Computed values

## ZnIn4P4O (space group R3m)
r²SCAN results
remark: doubtful: the gap is so narrow that the bands may be inverted
m_h* (harmonic average over directions): 0.121 m_e

## ZrCaSeO6 (space group P312), -0.8% biaxial strain in the (11-20) plane
HSE results
remark: doubtful
m_h* (harmonic average over directions): 6.013 m_e

## Ca9Te2SeC9 (space group P-62m)
GGA-PBEsol results
m_h* (harmonic average over directions): 0.437 m_e

## BiSnTe3 (space group P-31m)
r2SCAN+D3(BJ) results
remark: doubtful: the gap is so narrow that the bands may be inverted
m_h* (harmonic average over directions): 0.237 m_e

## quartz-type germanium(IV) oxide, -3% uniaxial strain along [0001]
GGA-PBEsol results
remark: doubtful
m_h* (harmonic average over directions): 3.803 m_e

## krypton (space group Fm-3m), +3% biaxial strain in the (111) plane
DFT-LDA results
m_h* (harmonic average over directions): 2.672 m_e

## In2BiScO6 (space group P-6m2), on the lattice of YBiIn2O6
r²SCAN results
m_h* (harmonic average over directions): 1.899 m_e

## AlKMg2Te4 (space group I-42m)
rSCAN results
remark: doubtful
m_h* (harmonic average over directions): 1.746 m_e

## C20Br14N4 (space group P-1), at 3 GPa
r2SCAN+D3(BJ) results
remark: doubtful
m_h* (harmonic average over directions): 1.761 m_e

## Ca2TeF2 (space group P-3m1), -1.5% biaxial strain in the (11-20) plane, other dimensions held
DFT-LDA results
remark: doubtful
m_h* (harmonic average over directions): 0.549 m_e

## ScGeBiTe4, free-standing 2D crystal
mTASK results
m_h* (harmonic average over directions): 0.431 m_e

## Ga3Al5N8 (space group C222), +1.5% uniaxial strain along [100]
TASK results
m_h* (harmonic average over directions): 0.745 m_e